{"formula": "Ti2VW", "sg": "F-43m", "xc": "r2SCAN meta-GGA", "absorption of a small sphere in water (400 to 700 nm) [μm²/μm³]": 13, "absorption of a small sphere in water (700 to 1350 nm) [μm²/μm³]": 5.0}
{"formula": "FeIr5Al4", "sg": "P4/mmm", "xc": "r2SCAN meta-GGA", "absorption of a small sphere in water (400 to 700 nm) [μm²/μm³]": 12, "absorption of a small sphere in water (700 to 1350 nm) [μm²/μm³]": 5.6}
{"formula": "Hf4Ge2CN", "sg": "P-3m1", "xc": "r2SCAN meta-GGA", "absorption of a small sphere in water (400 to 700 nm) [μm²/μm³]": 14, "absorption of a small sphere in water (700 to 1350 nm) [μm²/μm³]": 6.2}
{"formula": "Ba2Au4Ga3Al", "sg": "P-4m2", "xc": "r2SCAN meta-GGA", "absorption of a small sphere in water (400 to 700 nm) [μm²/μm³]": 23, "absorption of a small sphere in water (700 to 1350 nm) [μm²/μm³]": 5.2}
{"formula": "MgPtZn", "sg": "P-6m2", "xc": "r2SCAN meta-GGA", "absorption of a small sphere in water (400 to 700 nm) [μm²/μm³]": 19, "absorption of a small sphere in water (700 to 1350 nm) [μm²/μm³]": 4.6}
{"formula": "Y2Pt2Si", "sg": "C2/c", "xc": "r2SCAN meta-GGA", "absorption of a small sphere in water (400 to 700 nm) [μm²/μm³]": 21, "absorption of a small sphere in water (700 to 1350 nm) [μm²/μm³]": 5.6}
{"formula": "Hf4AlC2O", "sg": "P-6m2", "xc": "r2SCAN meta-GGA", "absorption of a small sphere in water (400 to 700 nm) [μm²/μm³]": 16, "absorption of a small sphere in water (700 to 1350 nm) [μm²/μm³]": 4.6}
{"formula": "Mg2Cu2Ga", "sg": "Immm", "xc": "r2SCAN meta-GGA", "absorption of a small sphere in water (400 to 700 nm) [μm²/μm³]": 17, "absorption of a small sphere in water (700 to 1350 nm) [μm²/μm³]": 2.9}
{"formula": "ordered Ti2Ga2.5Al0.5", "sg": "P4/m", "xc": "r2SCAN meta-GGA", "absorption of a small sphere in water (400 to 700 nm) [μm²/μm³]": 13, "absorption of a small sphere in water (700 to 1350 nm) [μm²/μm³]": 5.3}
{"formula": "ordered Mg0.5Zn0.5Ru", "sg": "P4mm", "xc": "r2SCAN meta-GGA", "absorption of a small sphere in water (400 to 700 nm) [μm²/μm³]": 7.7, "absorption of a small sphere in water (700 to 1350 nm) [μm²/μm³]": 1.8}
{"formula": "Tl2SnTe5", "sg": "I4/mcm", "xc": "r²SCAN+rVV10", "absorption of a small sphere in water (400 to 700 nm) [μm²/μm³]": 11, "absorption of a small sphere in water (700 to 1350 nm) [μm²/μm³]": 3.3}
{"formula": "Bi2Pd3RhO8", "sg": "P-1", "xc": "r2SCAN meta-GGA", "absorption of a small sphere in water (400 to 700 nm) [μm²/μm³]": 8.1, "absorption of a small sphere in water (700 to 1350 nm) [μm²/μm³]": 6.8}
{"formula": "VRu2Pd", "sg": "P4/mmm", "xc": "r2SCAN meta-GGA", "absorption of a small sphere in water (400 to 700 nm) [μm²/μm³]": 6.3, "absorption of a small sphere in water (700 to 1350 nm) [μm²/μm³]": 2.3}
{"formula": "Ti3Ir2Ge3", "sg": "P-62m", "xc": "r2SCAN meta-GGA", "absorption of a small sphere in water (400 to 700 nm) [μm²/μm³]": 9.1, "absorption of a small sphere in water (700 to 1350 nm) [μm²/μm³]": 3.3}
{"formula": "La2AuO2", "sg": "I4/mmm", "xc": "r2SCAN meta-GGA", "absorption of a small sphere in water (400 to 700 nm) [μm²/μm³]": 6.0, "absorption of a small sphere in water (700 to 1350 nm) [μm²/μm³]": 21}
{"formula": "BaZnGe", "sg": "P63/mmc", "xc": "r2SCAN meta-GGA", "absorption of a small sphere in water (400 to 700 nm) [μm²/μm³]": 14, "absorption of a small sphere in water (700 to 1350 nm) [μm²/μm³]": 4.1}
{"formula": "NbVCr", "sg": "Imma", "xc": "r2SCAN meta-GGA", "absorption of a small sphere in water (400 to 700 nm) [μm²/μm³]": 8.7, "absorption of a small sphere in water (700 to 1350 nm) [μm²/μm³]": 2.5}
{"formula": "Pa2NiSi3", "sg": "Pmm2", "xc": "r2SCAN meta-GGA", "absorption of a small sphere in water (400 to 700 nm) [μm²/μm³]": 14, "absorption of a small sphere in water (700 to 1350 nm) [μm²/μm³]": 5.9}
{"formula": "ZrTaP", "sg": "Pnma", "xc": "r2SCAN meta-GGA", "absorption of a small sphere in water (400 to 700 nm) [μm²/μm³]": 13, "absorption of a small sphere in water (700 to 1350 nm) [μm²/μm³]": 4.6}
{"formula": "ordered NiGe0.75Si0.25", "sg": "P21/m", "xc": "r2SCAN meta-GGA", "absorption of a small sphere in water (400 to 700 nm) [μm²/μm³]": 14, "absorption of a small sphere in water (700 to 1350 nm) [μm²/μm³]": 5.9}
{"formula": "Sc3CoRu2Ga3", "sg": "P-62m", "xc": "r2SCAN meta-GGA", "absorption of a small sphere in water (400 to 700 nm) [μm²/μm³]": 15, "absorption of a small sphere in water (700 to 1350 nm) [μm²/μm³]": 5.2}
{"formula": "KCdIn6", "sg": "P4/mmm", "xc": "r2SCAN meta-GGA", "absorption of a small sphere in water (400 to 700 nm) [μm²/μm³]": 14, "absorption of a small sphere in water (700 to 1350 nm) [μm²/μm³]": 3.2}
{"formula": "La3Pt2B2N3", "sg": "I4/mmm", "xc": "r2SCAN meta-GGA", "absorption of a small sphere in water (400 to 700 nm) [μm²/μm³]": 15, "absorption of a small sphere in water (700 to 1350 nm) [μm²/μm³]": 15}
{"formula": "BaSrPdAu", "sg": "F-43m", "xc": "r2SCAN meta-GGA", "absorption of a small sphere in water (400 to 700 nm) [μm²/μm³]": 20, "absorption of a small sphere in water (700 to 1350 nm) [μm²/μm³]": 11}
{"formula": "Ba2AuAs2", "sg": "C2/m", "xc": "r²SCAN+rVV10", "absorption of a small sphere in water (400 to 700 nm) [μm²/μm³]": 13, "absorption of a small sphere in water (700 to 1350 nm) [μm²/μm³]": 2.7}
{"formula": "SrMgAl2Sn", "sg": "Imm2", "xc": "r2SCAN meta-GGA", "absorption of a small sphere in water (400 to 700 nm) [μm²/μm³]": 10, "absorption of a small sphere in water (700 to 1350 nm) [μm²/μm³]": 5.3}
{"formula": "VW4Cr", "sg": "P4/mmm", "xc": "r2SCAN meta-GGA", "absorption of a small sphere in water (400 to 700 nm) [μm²/μm³]": 10, "absorption of a small sphere in water (700 to 1350 nm) [μm²/μm³]": 4.0}
{"formula": "LaNi3Al9", "sg": "R32", "xc": "r2SCAN meta-GGA", "absorption of a small sphere in water (400 to 700 nm) [μm²/μm³]": 9.4, "absorption of a small sphere in water (700 to 1350 nm) [μm²/μm³]": 3.8}
{"formula": "Hf2MnFe", "sg": "Fm-3m", "xc": "r2SCAN meta-GGA", "absorption of a small sphere in water (400 to 700 nm) [μm²/μm³]": 17, "absorption of a small sphere in water (700 to 1350 nm) [μm²/μm³]": 8.2}
{"formula": "CaLaAuSi3", "sg": "Fmmm", "xc": "r2SCAN meta-GGA", "absorption of a small sphere in water (400 to 700 nm) [μm²/μm³]": 12, "absorption of a small sphere in water (700 to 1350 nm) [μm²/μm³]": 6.6}
{"formula": "EuNi4B", "sg": "P6/mmm", "xc": "r2SCAN meta-GGA", "absorption of a small sphere in water (400 to 700 nm) [μm²/μm³]": 16, "absorption of a small sphere in water (700 to 1350 nm) [μm²/μm³]": 5.0}
{"formula": "Ni6Sb2P", "sg": "P-62m", "xc": "r2SCAN meta-GGA", "absorption of a small sphere in water (400 to 700 nm) [μm²/μm³]": 19, "absorption of a small sphere in water (700 to 1350 nm) [μm²/μm³]": 5.1}